Calculated properties

DFT-r2SCAN predicts that the Zr–N complex (Zr(Hf)–Nᵢ) in monoclinic HfO₂ in No. 14 (defect charge -1, O site with CN = 3, host d(O–Hf) = 2.04–2.14 Å) (remark: such values missed their lab check) has an initial-state O 1s core-level binding energy shift relative to the pristine crystal for an atom 3.1 Å from the defect center of -0.27 eV, an initial-state O 1s core-level binding energy shift relative to the pristine crystal for an atom 3.3 Å from the defect center of -0.29 eV, an initial-state ΔE_B(O 1s), defective minus perfect crystal, for a single atom 3.5 Å from the defect centre (lower signed value of 2 site types there) of -0.24 eV, an initial-state O 1s core-level shift (CLS, binding-energy scale) from pristine bulk for one atom in the shell 3.5 Å from the defect center, higher in value of the shell's 2 site classes of -0.16 eV, an initial-state O 1s core-level binding energy shift relative to the pristine crystal for an atom 3.7 Å from the defect center of -0.22 eV and an initial-state O 1s core-level binding energy shift relative to the pristine crystal for an atom 3.9 Å from the defect center of -0.30 eV.

DFT-r2SCAN gives the Sc–Si complex (Sc(Hf)–Si(Hf)) in hafnium zirconium oxide (HfZrO₄) in No. 7 (polar orthorhombic phase, alternating Hf/Zr (001) layers, charge state -1) (remark: such values missed their lab check) an initial-state O 1s core-level binding energy shift relative to the pristine crystal for an atom 3.1 Å from the defect center of -0.23 eV, an initial-state O 1s core-level binding energy shift relative to the pristine crystal for an atom 3.2 Å from the defect center of -0.71 eV, an initial-state ΔE_B(O 1s), defective minus perfect crystal, for a single atom 3.5 Å from the defect centre (lower signed value of 2 site types there) of -0.30 eV, an initial-state O 1s core-level shift (CLS, binding-energy scale) from pristine bulk for one atom in the shell 3.5 Å from the defect center, higher in value of the shell's 2 site classes of 0.37 eV, an initial-state ΔE_B(O 1s), defective minus perfect crystal, for a single atom 3.7 Å from the defect centre (lower signed value of 2 site types there) of -0.78 eV and an initial-state O 1s core-level shift (CLS, binding-energy scale) from pristine bulk for one atom in the shell 3.7 Å from the defect center, higher in value of the shell's 2 site classes of -0.24 eV.